Computed values

1. monoclinic Pb$_2$NpTeO$_8$ [P2$_1$/c]: r2SCAN shifted to the HSE06 gap onset of direct absorption at 1 per μm 3.68 eV, calculated onset above band gap 0.62 eV, onset of direct absorption at 10 per μm 4.24 eV, direct absorption at 589 nm 0.00 per μm, efficiency of an ideal solar cell 0.5 μm thick by direct absorption 0.7 %
2. orthorhombic MnRu [Pnma]: r²SCAN net moment 0.00 μB/atom
3. tetragonal Pd$_5$ZnSb [P4/mmm]: r²SCAN permittivity at 633 nm (ε1) -8.1, permittivity at 633 nm (ε2) 26
4. orthorhombic Fr$_3$IF$_2$ [Immm]: r2SCAN+rVV10 energy above hull 30 meV/atom, density 5.93 g/cm³, formation energy with spin-orbit coupling -2.438 eV/atom